{"compound": "cubic zinc sulfide", "system": "point defect S_{Zn}, charge +2, atom: S with 2 S at 1.99 to 2.13 Å, part of the defect", "method": "r²SCAN", "QTAIM atomic charge of S in the ground state [e]": -0.05, "S Bader charge variation ΔQ with respect to the perfect lattice [e]": 0.89}